r²SCAN predicts that Na5GdMo4O16 [I4_1/a] has a V/N of 14.3 Å³/atom. r²SCAN gives LiPN2 [P4_32_12] an E(VB) − E(VB−1) of 0.99 eV.